KPt₄CdB₂ [I4̄2m, No. 121], (001) surface plane, sites: 1; the study of adsorption in the RPA (on RPBE's orbitals and r²SCAN's structures); ΔE_ads of CO at the RPA level -0.57 eV
Ba₂MgTe₃ [Pnma, No. 62], (111) surface plane; r²SCAN; surface energy per unit area 0.45 J/m²
Ag2Nb3O7F3 [Cc]; r²SCAN+rVV10; ρ 5.52 g cm⁻³; cohesive energy 5.77 eV/atom
BaPdGe [P2₁3, No. 198]; r²SCAN; formation energy per atom -0.82 eV/atom